First-principles data

| compound | functional | remark | result | experiment |
|---|---|---|---|---|
| interface between W(110) and BaO(001) | r2SCAN+rVV10 with HSE06 band edges | - | barrier height Φ_Bn 0.554 eV | - |
| cubic SrS(100) covered by TiSi2(010) [Cmcm] | r2SCAN+rVV10 with HSE06 band edges | this method failed a lab check: a barrier's change between two metals on one substrate | barrier height Φ_Bn 0.717 eV; barrier height Φ_Bp 2.70 eV | - |
| Fm-3m Cu(111) on C2/m Sc2Si2O7(110) | r2SCAN+rVV10 with HSE06 band edges | this method failed a lab check: a barrier's change between two metals on one substrate | barrier height Φ_Bn 1.83 eV; barrier height Φ_Bp 4.56 eV | - |
| cubic BaSe(100) covered by hexagonal TaS2(0001) | r2SCAN+rVV10 with HSE06 band edges | this method failed a lab check: a barrier's change between two metals on one substrate | barrier height Φ_Bn 2.43 eV; barrier height Φ_Bp 0.239 eV | - |
| Y3Ge5 on BeTe(110) | r2SCAN with HSE06 band edges | this method failed a lab check: a barrier's change between two contacts on one III–V crystal; this method failed a lab check: a barrier's change between two nitrides or other such compounds on Si or Ge | barrier height Φ_Bn 1.57 eV; barrier height Φ_Bp 0.835 eV | - |
| CdZnTe2(110) covered by Ir | r2SCAN with HSE06 band edges | this method failed a lab check: a barrier's change between two contacts on one III–V crystal; this method failed a lab check: a barrier's change between two nitrides or other such compounds on Si or Ge | barrier height Φ_Bn 0.634 eV; barrier height Φ_Bp 0.843 eV | - |
| interface between Sn(100) and SrF2(111) | r2SCAN+rVV10 with HSE06 band edges | - | barrier height Φ_Bn 3.62 eV | - |
| Pt(001) on Al-ended LiAlO2(101) (γ-LiAlO2 structure) | r2SCAN+rVV10 with HSE06 band edges | - | barrier height Φ_Bn 4.05 eV | - |
| monolayer GaTe on Mo(110) | r2SCAN+rVV10 with HSE06 band edges | this method failed a lab check: a barrier's change between two contacts, against spectra | barrier height Φ_Bn 0.660 eV; barrier height Φ_Bp 1.46 eV | - |
| Li on AlP(001) | r2SCAN with HSE06 band edges | this method failed a lab check: a barrier's change between two contacts on one III–V crystal; this method failed a lab check: a barrier's change between two nitrides or other such compounds on Si or Ge | barrier height Φ_Bn 0.00326 eV; barrier height Φ_Bp 2.25 eV | - |
| rhombohedral Al2O3(0001) covered by cubic ScPt3(111) | r2SCAN+rVV10 with HSE06 band edges | this method failed a lab check: a barrier's change between two metals on one substrate | barrier height Φ_Bn 4.83 eV; barrier height Φ_Bp 3.36 eV | - |
| rock-salt MgO(100) covered by orthorhombic LaRh(111), lattice match 2 | r2SCAN+rVV10 with HSE06 band edges | this method failed a lab check: a barrier's change between two metals on one substrate | barrier height Φ_Bn 2.68 eV; barrier height Φ_Bp 4.02 eV | - |
| Fm-3m Co2MnSi(110) on Fm-3m LiBr(100) | r2SCAN+rVV10 with HSE06 band edges | this method failed a lab check: a barrier's change between two metals on one substrate | barrier height Φ_Bn 2.99 eV; barrier height Φ_Bp 3.14 eV | - |
| Si(100) covered by Yb | r2SCAN with HSE06 band edges | - | barrier height Φ_Bn 0.0839 eV; barrier height Φ_Bp 1.04 eV | Yb on Si: Schottky barrier for holes 0.64 eV ((100) face, p-type, polycrystalline contact, I-V) |
| Ga2AsSb(001) covered by RuO2 | r2SCAN with HSE06 band edges | this method failed a lab check: a barrier's change between two contacts on one III–V crystal; this method failed a lab check: a barrier's change between two nitrides or other such compounds on Si or Ge | barrier height Φ_Bn 0.285 eV; barrier height Φ_Bp 0.126 eV | - |
| cubic SrS(100) covered by cubic TiN(100), lattice match 2 | r2SCAN+rVV10 with HSE06 band edges | this method failed a lab check: a barrier's change between two metals on one substrate | barrier height Φ_Bn 0.744 eV; barrier height Φ_Bp 2.67 eV | - |
| cubic ZnS(100) covered by rhombohedral MoB2(10-14) | r2SCAN+rVV10 with HSE06 band edges | this method failed a lab check: a barrier's change between two metals on one substrate | barrier height Φ_Bn 1.88 eV; barrier height Φ_Bp 1.53 eV | - |
| interface between Nb(110) and tetragonal zirconia-type ZrO2(001) | r2SCAN+rVV10 with HSE06 band edges | - | barrier height Φ_Bn 1.14 eV | - |
| hexagonal BeO(10-10) covered by hexagonal Ru(10-10) | r2SCAN+rVV10 with HSE06 band edges | this method failed a lab check: a barrier's change between two metals on one substrate | barrier height Φ_Bn 5.02 eV; barrier height Φ_Bp 4.57 eV | - |
| AlP(001) covered by Sc | r2SCAN with HSE06 band edges | this method failed a lab check: a barrier's change between two contacts on one III–V crystal; this method failed a lab check: a barrier's change between two nitrides or other such compounds on Si or Ge | barrier height Φ_Bn 0.304 eV; barrier height Φ_Bp 1.95 eV | - |
| IrO2(110)/1L-WS2 contact | r2SCAN+rVV10 with HSE06 band edges | this method failed a lab check: a barrier's change between two contacts, against spectra | barrier height Φ_Bn 1.52 eV; barrier height Φ_Bp 0.548 eV | - |
| monoclinic B4C(010) covered by hexagonal Ru(10-11) | r2SCAN+rVV10 with HSE06 band edges | this method failed a lab check: a barrier's change between two metals on one substrate | barrier height Φ_Bn 2.32 eV; barrier height Φ_Bp 1.46 eV | - |
| Fm-3m Al(111) on Pnma CuSbS2(001) | r2SCAN+rVV10 with HSE06 band edges | this method failed a lab check: a barrier's change between two metals on one substrate | barrier height Φ_Bn 0.299 eV; barrier height Φ_Bp 1.34 eV | - |
| tetragonal CdGeAs2(110) covered by hexagonal YGa2(10-11) | r2SCAN+rVV10 with HSE06 band edges | this method failed a lab check: a barrier's change between two metals on one substrate | barrier height Φ_Bn -0.226 eV; barrier height Φ_Bp 0.679 eV | - |
| InAs(110) covered by V3Si | r2SCAN with HSE06 band edges | this method failed a lab check: a barrier's change between two contacts on one III–V crystal; this method failed a lab check: a barrier's change between two nitrides or other such compounds on Si or Ge | barrier height Φ_Bn -0.264 eV; barrier height Φ_Bp 0.513 eV | - |
| cubic MgS(100) covered by fcc Au(100) | r2SCAN+rVV10 with HSE06 band edges | this method failed a lab check: a barrier's change between two metals on one substrate | barrier height Φ_Bn 2.00 eV; barrier height Φ_Bp 1.83 eV | - |
| rock-salt MgO(100) covered by tetragonal V5Si3(100) | r2SCAN+rVV10 with HSE06 band edges | this method failed a lab check: a barrier's change between two metals on one substrate | barrier height Φ_Bn 2.03 eV; barrier height Φ_Bp 4.66 eV | - |
| monolayer antimonene on Cu3Au(111) | r2SCAN+rVV10 with HSE06 band edges | this method failed a lab check: a barrier's change between two contacts, against spectra | barrier height Φ_Bn 0.720 eV; barrier height Φ_Bp 0.749 eV | - |
| Ti(0001) on YF3(010) (β-YF3 structure) | r2SCAN+rVV10 with HSE06 band edges | - | barrier height Φ_Bn 3.05 eV | - |
| monoclinic Ga2O3(100) covered by fcc Pt(110) | r2SCAN+rVV10 with HSE06 band edges | this method failed a lab check: a barrier's change between two metals on one substrate | barrier height Φ_Bn 0.772 eV; barrier height Φ_Bp 3.40 eV | Pt on Ga2O3 (β): Schottky barrier for electrons 1.01 eV (3e+17 carriers per cm³, n-type, ideality factor 1.07, I-V) |
| cubic ZnS(110) covered by fluorite-type PtIn2(110) | r2SCAN+rVV10 with HSE06 band edges | this method failed a lab check: a barrier's change between two metals on one substrate | barrier height Φ_Bn 1.33 eV; barrier height Φ_Bp 2.07 eV | - |
| Ba on InAs(001) | r2SCAN with HSE06 band edges | this method failed a lab check: a barrier's change between two contacts on one III–V crystal; this method failed a lab check: a barrier's change between two nitrides or other such compounds on Si or Ge | barrier height Φ_Bn -0.683 eV; barrier height Φ_Bp 0.933 eV | - |